CoIn₂ (Fddd, #70), uniaxially strained by -1.5% along [001] by AM05 => average DOS within approximately ±0.4 eV of the Fermi level 0.938 states/eV per atom
Cd₂Zn₂S₃Te (R3m, #160) by HLE16 => harmonic average of the effective mass of holes over crystal directions 0.451 m₀
NbCo₂Ge (Fm3̄m, #225) by PBEsol+DMFT => maximum PM-phase persistent d-shell moment 0.534 μB, max. instantaneous d moment 1.680 μB, mass enhancement m*/m 1.817
Ni4Al3 (I4/mmm) by r2SCAN => atomic volume 12 Å³ per atom
PbSnZnSe₃ (I4mm, #107) by r2SCAN+SOC => average DOS within approximately ±0.2 eV of the Fermi level 0.099 states/eV per atom
Ti₁₅Al₆Bi₂As (Fmmm, #69) by PET-MAD-S 1.6 (machine-learned potential) => lowest Γ-point phonon frequency excluding acoustic modes (imaginary reported as negative) 62.77 cm-1
Cs₂Ru₄As₃P (Amm2, #38) by r2SCAN => theoretical energy gap 0.0 eV
In₅Ga₃P₄As₄ (Cm, #8), (010) in-plane biaxial strain of +0.5% by SevenNet-0 (machine-learned potential) => ΔE vs. the undeformed cell 0.386 meV/atom, average in-plane stress (tensile positive) 0.479 GPa
ordered Hf₀.₂₅Ti₀.₇₅O₂ (Cm, #8) by PBE0 => theoretical energy gap 4.5 eV
alpha-Y₂Si₂O₇ by PBEsol => static k value 14
ZnSe (P6₃/mmc, #194) by PET-MAD-S 1.6 (machine-learned potential) => heat of formation -0.5 eV atom⁻¹; vs experimental value: ZnSe (F-43m): formation enthalpy = -163 kJ/mol (298 K)
Cu₂HgPbS₂Se₂ (Fmm2, #42), keeping the Cu₂HgGeS₂Se₂ lattice by r2SCAN => average DOS within approximately ±0.2 eV of the Fermi level 0.132 states/eV per atom
Au₅Al₃ (P4/mmm, #123) by PBEsol+D3 => average DOS within approximately ±0.2 eV of the Fermi level 0.230 states/eV per atom
Mo3S4Te2 (P3m1) by LDA (remark: doubtful: it includes the strain energy of another functional's geometry) => heat of formation -0.7 eV atom⁻¹
AuIn (P2₁/m, #11) by PBEsol => unit-cell parameter a 3.621 Å, b-axis length 4.272 Å, cell parameter along the c axis 5.599 Å, volumetric mass density 12.63 g cm⁻³, mean nearest-neighbour distance 2.792 Å, angle β between the conventional lattice vectors a and c 108.9 degrees
C14H16Sb2S6 (P-1), at 4 GPa by rVV10 => theoretical smallest valence-to-conduction band gap at the same k-point 0.560 eV
NaCrSe2 (P-3m1) by PBEsol => longitudinal sound velocity vl (polycrystalline) 4.441 km s⁻¹, transverse elastic wave velocity in the polycrystal 2.540 km s⁻¹, elastic Debye temperature θD 308.2 K
MAX-phase Zr₂InN, +1% [0001] uniaxial strain, lateral dimensions fixed by r2SCAN => average DOS within approximately ±0.2 eV of the Fermi level 0.407 states/eV per atom, ΔE vs. the undeformed cell 1.285 meV/atom, uniaxial stress (+ tensile, − compressive) 2.283 GPa
K₂PbZn₂S₄ (C2/m, #12) by PBEsol => atomic volume 24 Å³ per atom
Cr₃GaC₂ (P6₃/mmc, #194), uniaxially strained by +0.5% along [112̄0] by PBEsol => cell parameter along the c axis 16.96 Å, volumetric mass density 6.873 g cm⁻³, mean nearest-neighbour distance 2.058 Å, shortest C nearest-neighbour distance 1.915 Å, maximum distance from C to its first-shell neighbors 2.044 Å, average lateral strain -0.131 %
SnClI₃ (P6₃mc, #186) by HSE06+D3 => atomic volume 50 Å³ per atom
CrTa4NbB6 (P2/m) by PBEsol (remark: without LO-TO splitting) => highest Γ-point phonon frequency 707 cm-1
Cu₄Zn₃ (I4/mmm, #139) by LDA => average DOS within approximately ±0.2 eV of the Fermi level 0.272 states/eV per atom
CdSnSi₂O₇ (C2, #5) by MACE-MPA-0 (machine-learned potential) => heat of formation -2.3 eV atom⁻¹
La₂SiO₅ (C2/c, #15), +3% biaxial (001) strain at constant perpendicular cell length by r2SCAN+SOC => ΔE vs. the undeformed cell 17.24 meV/atom, average in-plane stress (tensile positive) 5.669 GPa
BS (P63mc) by rev-vdW-DF2 (remark: doubtful) => ⟨vF⟩ 6.910 10⁵ m/s
Mn₄Rh₄Ir₃RuSi₄ (P4̄3m, #215) by r2SCAN => theoretical energy gap 0.0 eV
CaPbF₆ (R3̄, #148) by PBEsol => atomic volume 13 Å³ per atom
InGaPSb (P3m1, #156) by SCAN => atomic volume 27 Å³ per atom
Co2TaSi2 (I4/mmm), +1.2% biaxial strain in the (100) plane by r2SCAN => average DOS within approximately ±0.2 eV of the Fermi level 0.425 states/eV per atom, ΔE vs. the undeformed cell 4.331 meV/atom, average in-plane stress (tensile positive) 4.661 GPa
B3 BeSe, (111) in-plane biaxial strain of -3% by PBEsol => me* 0.33 m₀
Na₂CdBr₄ (Cmmm, #65) by LDA (remark: without LO-TO splitting) => highest Γ-point phonon frequency 202 cm-1